First-principles data

| crystal | system | theory | remark | result |
|---|---|---|---|---|
| amorphous Al2O3 with 7.2 OH per nm² | reaction [C4H10O3P]* + Mo(PhEt)2 → [C4H10O3P]Mo(PhEt)* + PhEt (Mo(PhEt)2 = bis(ethylbenzene)molybdenum) at a full inhibitor layer of butylphosphonic acid (bound by BuPO3H2 + OH* → PC4H10O3* + H2O; 5.4 per nm²), less one molecule per cell,, 1.11 nm² cell, gas at 10 Pa | transition-state theory on r2SCAN+rVV10 | not checked against measurements; from a constrained structure, not a true saddle; one patch of a glass that a learned potential made; the products lie above the transition state; the reference layer relaxed to a lower form; the slab has a lower form; with estimated vibrations | log10 of the reactive sticking coefficient at 250 °C -22.2 |
| Cu$_{2}$O(100) with bridging OH at an areal density of 5.6/nm², standing in for copper's native oxide | reaction O-[C4H12NSi]* + HfCl4 → O-HfCl3* + [C4H12NSi]Cl at a full inhibitor layer of bis(dimethylamino)dimethylsilane (bound by SiMe2(NMe2)2 + H* → SiC4H12N* + C2H7N; 1.4 per nm²), less one molecule per cell,, 1.43 nm² supercell | r2SCAN+rVV10 | - | transition-state Bader charge of the reacting O atom -1.33 e; transition-state Bader charge of the reacting Si atom 2.92 e; transition-state Bader charge of the reacting Cl atom -0.65 e |
| pristine NiAl(110) | reaction [C4H9S]* + HfCl4 → Cl* + [C4H9S]HfCl3 at a full inhibitor layer of butanethiol (bound by BuSH → C4H9S* + ½ H2; 6.5 per nm²), less one molecule per cell,, 0.92 nm² supercell, gas pressure 10 Pa | transition-state theory on optB88-vdW//r2SCAN+rVV10 | not checked against measurements; a structure isn't fully relaxed; from a constrained structure, not a true saddle; the final products' energy is unknown; the reference layer relaxed to a lower form; the top may be a constrained point on the way into the layer; with estimated vibrations | log10 of the site-normalized net reaction rate in s⁻¹ at 150 °C, with competing channels neglected -37.8; log10 of the site-normalized net reaction rate in s⁻¹ at 250 °C, with competing channels neglected -30.6; log10 of the site-normalized net reaction rate in s⁻¹ at 350 °C, with competing channels neglected -25.6 |
| pristine TiN(100) | reaction Ru(tmm)(CO)3 → Ru(tmm)(CO)2* + CO* (Ru(tmm)(CO)3 = tricarbonyl(trimethylenemethane)ruthenium) at a full inhibitor layer of pentanenitrile (bound by BuCN → C5H8N* + ½ H2; 2.8 per nm²), 1.78 nm² supercell | r2SCAN+rVV10 | not checked against measurements; from a constrained structure, not a true saddle; its electronic state is in doubt | activation energy E$_{a}$ referenced to the adsorbed state 1.36 eV |
| clean Cu(111) | reaction Hf(NMe2)4 → Hf(NMe2)3* + NMe2* (Hf(NMe2)4 = tetrakis(dimethylamido)hafnium) at a full inhibitor layer of 1,3-diisopropylimidazol-2-ylidene (bound by IiPr → IiPr*; 1.3 per nm²), 1.48 nm² supercell | rev-vdW-DF2//r2SCAN+rVV10 | not checked against measurements; an unconfirmed saddle; the inhibitors move aside, over an unknown barrier | transition-state level, with the zero of energy at the separated reactants 2.08 eV; activation energy E$_{a}$ referenced to the adsorbed state 2.81 eV |
| hydroxylated wz-ZnO(0001) slab with a bridging OH surface density of 5.6 nm⁻² | bis(ethylcyclopentadienyl)ruthenium adsorbed on a full inhibitor layer of (dimethylamino)trimethylsilane (bound by SiMe3(NMe2) + H* → SiC3H9* + C2H7N; 2.8 per nm²), less one molecule per cell,, 1.44 nm² supercell | r2SCAN+rVV10 | not checked against measurements; the polar slab has an unscreened field | energy of molecular adsorption, with negative values meaning bound -1.04 eV |
| a-SiO$_{2}$ (4.1 OH/nm²) | bis(hexafluoroacetylacetonato)copper adsorbed on a full inhibitor layer of (dimethylamino)trimethylsilane (bound by SiMe3(NMe2) + H* → SiC3H9* + C2H7N; 2.8 per nm²), 1.45 nm² supercell | r2SCAN+rVV10 | crowded by its periodic images; one patch of a glass that a learned potential made; the slab has a lower form | closest Cu···H contact, Cu of the molecule to H of an inhibitor 2.56 Å; height of the precursor Cu atom above the topmost heavy atom of the undisturbed layer 2.2 Å; q$_{Bader}$ of the adsorbed molecule -0.06 e |
| clean W(110) | reaction HfCl4 → HfCl3* + Cl* at a full inhibitor layer of octylphosphonic acid (bound by OctPO3H2 → PC8H18O3* + ½ H2; 5.4 per nm²), less one molecule per cell,, 1.48 nm² supercell | optB88-vdW//r2SCAN+rVV10 | not checked against measurements; a structure isn't fully relaxed; the reference layer relaxed to a lower form; the top may be a constrained point on the way into the layer; the true top may be higher | transition-state level, with the zero of energy at the separated reactants 1.55 eV; ΔE$_{TS}$, inhibited minus uninhibited surface, each at its best site 3.99 eV |
| clean C54-TiSi$_{2}$(001) surface | MoCl5 adsorbed on a full inhibitor layer of bis(dimethylamino)dimethylsilane (bound by SiMe2(NMe2)2 → SiC4H12N* + C2H6N*; 1.3 per nm²), less one molecule per cell,, 1.57 nm² supercell | r2SCAN+rVV10 | the slab has a lower form | shortest adsorbate–surface Cl–Ti distance (Cl of the adsorbate, Ti of the surface) 2.35 Å; shortest adsorbate–surface Mo–Si distance (Mo of the adsorbate, Si of the surface) 2.51 Å; height of the precursor Mo atom above the topmost heavy atom of the undisturbed layer -1.3 Å; q$_{Bader}$ of the adsorbed molecule -1.96 e |
| clean Mo(110) | H2 adsorbed on a full inhibitor layer of trimethylamine (bound by NMe3 → C3H8N* + ½ H2; 3.3 per nm²), 1.54 nm² supercell | optB88-vdW//r2SCAN+rVV10 | r2SCAN+rVV10 missed its lab check on layers' densities and losses | energy of molecular adsorption, with negative values meaning bound -0.13 eV |
| clean Ru(0001) | reaction [C12H28NSi]* + HfCl4 → Cl* + [C12H28NSi]HfCl3* at a full inhibitor layer of (dimethylamino)dimethyl(octyl)silane (bound by SiMe2(nOct)(NMe2) → SiC12H28N* + ½ H2; 1.9 per nm²), 1.57 nm² supercell, gas pressure 10 Pa | transition-state theory on r2SCAN+rVV10 | not checked against measurements; an unconfirmed saddle; with estimated vibrations | log10(ν / s⁻¹) of the reaction out of the adsorbed state at 250 °C 12.0; log10 of the forward rate constant from the adsorbed state (s⁻¹) at 250 °C 2.7 |
| clean Pt(111) | reaction Hf(NMe2)4 → C8H23HfN4* + H* (by C-H scission; Hf(NMe2)4 = tetrakis(dimethylamido)hafnium) at a full inhibitor layer of butanal (bound by butanal → C4H7O* + ½ H2; 5.4 per nm²), 1.67 nm² supercell, gas pressure 10 Pa | transition-state theory on rev-vdW-DF2//r2SCAN+rVV10 | not checked against measurements; a product has no bond to the surface, and might desorb; an unconfirmed saddle; assumes that the H is carried off; the inhibitors move aside, over an unknown barrier; the reference layer relaxed to a lower form; with estimated vibrations | log10 of the site-normalized net reaction rate in s⁻¹ at 150 °C, with competing channels neglected -22.2; log10 of the site-normalized net reaction rate in s⁻¹ at 250 °C, with competing channels neglected -19.1; log10 of the site-normalized net reaction rate in s⁻¹ at 350 °C, with competing channels neglected -17.0 |
| H/Si(100)-(2×1) at one H per dimer atom | bis(cyclopentadienyl)nickel adsorbed, 1.18 nm² supercell, gas pressure 10 Pa | transition-state theory on rev-vdW-DF2//r2SCAN+rVV10 | not checked against measurements | log10(θ) at adsorption-desorption equilibrium for the intact molecule, 250 °C, reactions ignored -8.2 |
| clean TiN(100) versus NH$_{2}$/NH-terminated amorphous Si$_{3}$N$_{4}$ (4.3 and 4.3 nm⁻², respectively) | initial uptake of tris(acetylacetonato)iridium with no inhibitor, precursor gas at 10 Pa | transition-state theory on r2SCAN+rVV10 (no better than guessing on published processes) | this method missed its lab check on sticking probabilities; first steps on ideal surfaces, not a film's selectivity; one patch of a glass that a learned potential made; the slab has a lower form; this approach missed its lab check on selectivity; uptake on TiN(100) may be too high | log10 of the uptake rate on TiN(100) over that on Si$_{3}$N$_{4}$ at 150 °C 16.5; log10 of the uptake rate on TiN(100) over that on Si$_{3}$N$_{4}$ at 250 °C 14.7; log10 of the uptake rate on TiN(100) over that on Si$_{3}$N$_{4}$ at 350 °C 13.5 |
| amorphous MoO3 with 4.1 OH per nm² (a model of molybdenum's native oxide) | HfCl4 adsorbed on a full inhibitor layer of bis(dimethylamino)dimethylsilane (bound by SiMe2(NMe2)2 + H* → SiC4H12N* + C2H7N; 2.0 per nm²), less one molecule per cell,, 1.46 nm² cell | r2SCAN+rVV10 | not checked against measurements; one patch of a glass that a learned potential made | energy of molecular adsorption, with negative values meaning bound -1.18 eV |
| hydroxylated monoclinic HfO$_{2}$($\bar{1}$11) slab with a terminal OH density of 2.3 nm⁻² and a bridging OH density of 2.3 nm⁻² | reaction O-H* + MoOCl4 → O-MoOCl3* + HCl, 1.31 nm² supercell | ωB97M-V//r2SCAN+rVV10 | not checked against measurements | ΔE, separated reactants → separated products -1.18 eV |